[HISS] near-interfacial V_O defect with one F atom added, a-Al2O3 on a-In3GaZn2O8, in the amorphous Al2O3, 1.3 Å away from interface 1 (remark: one site in one model; shallow levels aren't counted): thermodynamically stable charge state for all Fermi levels in the gap of amorphous In3GaZn2O8 = 1 e
[HISS] O-vacancy defect near the interface of an amorphous HfO2 film on amorphous In3GaZn2O8, interface 2, depth 1.2 Å into a-HfO2, 3 hafnium neighbors (remark: one site in one model; shallow levels aren't counted; the defect moves or rebonds away from this site; a lower structure may be missing): thermodynamically stable charge state for all Fermi levels in the gap of amorphous In3GaZn2O8 = 2 e